Computed values

Calculations on the (10-10) surface of 4H-carborundum (10.7 Å thick hydrogen-passivated film) with PW91 (remark: doubtful: it includes the strain energy of another functional's geometry) yield a surface energy relative to the bulk and H2 molecules of -0.095 J/m².
Calculations on the (11-20) surface of SnGe2 in P-3m1 (8.6 Å thick hydrogen-passivated film) with PET-OMat-S (machine-learned potential) yield a surface energy relative to the bulk and H2 molecules of 0.278 J/m².
With DFT-PBEsol, we obtain for the (11-20) surface of GeSi3 in P3m1 (7.7 Å film, hydrogen-capped) a surface energy relative to the bulk and H2 molecules of 0.223 J/m².
Calculations on the (100) surface of Ge4Si in C2/m (17.1 Å thick hydrogen-passivated film) with DFT-PBE (remark: doubtful: it includes the strain energy of another functional's geometry) yield a surface energy relative to the bulk and H2 molecules of 0.429 J/m².